Calculated properties

- Al2In2BP5 (space group Cm), (010) surface, 3.8 Å film: r2SCAN surface energy 0.59 J/m²
- NbVC (11-20) surface (space group No. 156), 6.0 Å film: PBEsol computed band gap 0.00 eV
- ZrTiO4 (space group I-4m2), (100) surface, 5.9 Å film: PBE surface energy 0.66 J/m²
- TiO2 (001) surface (space group No. 62), 9.0 Å film: optB88-vdW electron affinity 3.97 eV [expt.: TiO2 (rutile, P42/mnm): electron affinity = 3.9 eV (approximate)]
- InGa2Al3As2P4 (space group P1): PBEsol volume 21.8 Å³ per atom
- Li4Cl3Br (space group R-3m), (11-20) surface, 9.3 Å film: HSE06 computed smallest direct gap 5.687 eV
- ZrGaH3 (001) surface (space group No. 63), 8.2 Å film: LDA work function 4.61 eV
- GaAlPSb, (11-20) surface slab, about 8 Å thick (on the ordered crystal's own axes), with Bi for the outermost Sb: PBE mean distance to the nearest neighbour 2.446 Å, height between the outermost atoms 7.557 Å, distance from a replaced site to the nearest atom of the rest of the film 2.707 Å
- hexagonal VB2, substitutional Ti on the vanadium site, 1 in 8: r2SCAN+rVV10 density of states within about 0.4 eV of the Fermi level 0.364 states/eV per atom
- Sn (110) surface (space group No. 225), 8.4 Å film: r2SCAN mean distance to the nearest neighbour 3.123 Å, distance between the film's outermost nuclei 6.109 Å, shortest distance between two atoms 3.054 Å
- AlBAs2 (space group No. 160), substitutional Ge on the B site, 1 in 7: PBE substitution energy -0.42 eV
- Na6ZnSn2 (010) surface (space group No. 12), 8.1 Å film: LDA density of states within about 0.2 eV of the Fermi level 0.401 states/eV per atom